First-principles data

formula; space group; theory; (ρλ)_ab [10⁻¹⁶ Ω m²]; ρλ along the c-axis [10⁻¹⁶ Ω m²]
Ir₂ZnGa; P4/mmm, no. 123; DFT (r2SCAN); 10.95; 11.62